DFT results

* monoclinic (P21/c) ZrO2 with Gd on 3.12% of the cation sites, Sc on 3.12% of the cation sites and compensating vacancies on 1.56% of the O sites, stress-free, one quasi-random Zr30GdScO63 cell: DFT (r2SCAN) mean static permittivity (at fixed strain) 19.9, lowest principal static permittivity (at fixed strain) 16.7, middle principal static permittivity (at fixed strain) 20.9, highest principal static permittivity (at fixed strain) 22.3
* monoclinic (P21/c) ZrO2 with La on 3.12% of the cation sites and Ta on 3.12% of the cation sites, stress-free, one quasi-random Zr30LaTaO64 cell: DFT (PBEsol) mean static permittivity (at fixed strain) 21.3, lowest principal static permittivity (at fixed strain) 17.3, middle principal static permittivity (at fixed strain) 22.3, highest principal static permittivity (at fixed strain) 24.4
* tetragonal (P42/nmc) ZrO2 with Al on 12.5% of the cation sites and compensating vacancies on 3.12% of the O sites, with the dopants filling adjacent cation planes in turn, normal to the polar phase's a axis, Zr28Al4O62 cell at its equilibrium lattice parameters: DFT (r2SCAN) (remark: the same calculation in r2SCAN+rVV10 missed its lab check; the tetragonal cell is distorted, and is tetragonal only on average) mean static permittivity (at fixed strain) 36.3, lowest principal static permittivity (at fixed strain) 18.6, middle principal static permittivity (at fixed strain) 41.4, highest principal static permittivity (at fixed strain) 48.8
* Ba-substituted polar orthorhombic ZrO2 with Ba on 3.12% of cation sites and 1.56% of the O sites vacant to compensate it, (001) growth plane, +3% biaxial strain, disorder represented by a single quasi-random Zr31BaO63 supercell: DFT (PBEsol) (remark: not checked against measurements) mean static permittivity (at fixed strain) 31.9, static permittivity normal to the film (at fixed strain) 33.3, mean optical permittivity 5.44, static permittivity along the long axis a (at fixed strain) 24.8, static permittivity along b (at fixed strain) 37.5, static permittivity along the polar axis c (at fixed strain) 33.3
* RP-type layered perovskite Sr2TiO4, (001) film clamped to the lattice of LaNiO3, space group I4/mmm, the ideal Ruddlesden-Popper cell's axes a ≤ b, single domain at 0 K and fixed strain: DFT (PBEsol) (remark: the same calculation in r2SCAN+rVV10 missed its lab check) mean static permittivity 39.8, static permittivity normal to the film 23.1, static permittivity along a 48.1, static permittivity along b 48.1, static permittivity along c 23.1
* polar orthorhombic (Pca21) ZrO2 with Ti on 12.5% of the cation sites, (001) film at -2% biaxial strain, one quasi-random Zr28Ti4O64 cell: r2SCAN+rVV10 (remark: not checked against measurements) mean static permittivity (at fixed strain) 27.0, static permittivity normal to the film (at fixed strain) 30.3, mean optical permittivity 5.31, static permittivity along the long axis a (at fixed strain) 23.1, static permittivity along b (at fixed strain) 27.7, static permittivity along the polar axis c (at fixed strain) 30.3
* tetragonal (P42/nmc) HfO2 with Al on 18.8% of the cation sites and compensating vacancies on 4.69% of the O sites, stress-free, one quasi-random Hf26Al6O61 cell: DFT (PBEsol) (remark: the same calculation in r2SCAN+rVV10 missed its lab check; the tetragonal cell is distorted, and is tetragonal only on average) mean static permittivity (at fixed strain) 24.6, lowest principal static permittivity (at fixed strain) 19.1, middle principal static permittivity (at fixed strain) 24.8, highest principal static permittivity (at fixed strain) 30.0
* monoclinic (P21/c) ZrO2 with Ge on 6.25% of the cation sites and uncompensated vacancies on 3.12% of the O sites, stress-free, one quasi-random Zr30Ge2O62 cell: r2SCAN+rVV10 (remark: not checked against measurements) mean static permittivity (at fixed strain) 20.1, mean optical permittivity 4.98, lowest principal static permittivity (at fixed strain) 17.2, middle principal static permittivity (at fixed strain) 20.8, highest principal static permittivity (at fixed strain) 22.2
* monoclinic ZrO2, space group P21/c, with La on 12.5% and Ta on 12.5% of cation sites, cell and ions relaxed to zero stress, single Zr24La4Ta4O64 SQS cell: hybrid DFT (HSE06) mean static permittivity (at fixed strain) 23.8, lowest principal static permittivity (at fixed strain) 18.2, middle principal static permittivity (at fixed strain) 23.3, highest principal static permittivity (at fixed strain) 30.0
* Ca-substituted polar orthorhombic ZrO2 with Ca on 3.12% of cation sites and 1.56% of the O sites vacant to compensate it, (111) growth plane, +3% biaxial strain, disorder represented by a single quasi-random Zr31CaO63 supercell: DFT (r2SCAN) (remark: not checked against measurements; the polar phase is strongly distorted) mean static permittivity (at fixed strain) 33.9, static permittivity normal to the film (at fixed strain) 34.7, mean optical permittivity 4.93, static permittivity along the long axis a (at fixed strain) 22.7, static permittivity along b (at fixed strain) 35.1, static permittivity along the polar axis c (at fixed strain) 44.0
* monoclinic P21/c ZrO2 with 3.12% cation-site Sr doping and 1.56% of O sites vacant for charge compensation, Zr31SrO63 SQS supercell, one configuration, matched to the polar phase's (111) plane at +2% biaxial strain, own lowest-energy orientation: DFT (PBEsol) (remark: not checked against measurements) mean static permittivity (at fixed strain) 22.1, static permittivity normal to the film (at fixed strain, with its long axis at about 55° to the film's normal, its twofold axis at about 55° to the film's normal and the normal within its obtuse angle) 23.1, mean optical permittivity 5.41, lowest principal static permittivity (at fixed strain) 18.6, middle principal static permittivity (at fixed strain) 23.4, highest principal static permittivity (at fixed strain) 24.2
* Hf0.5Zr0.5O2, tetragonal, S.G. P42/nmc, 25% of cation sites occupied by Ce, cell and ions relaxed to zero stress, single Hf12Zr12Ce8O64 SQS cell: DFT (PBEsol) (remark: the same calculation in r2SCAN+rVV10 missed its lab check) mean static permittivity (at fixed strain) 54.5, lowest principal static permittivity (at fixed strain) 25.4, middle principal static permittivity (at fixed strain) 61.0, highest principal static permittivity (at fixed strain) 77.2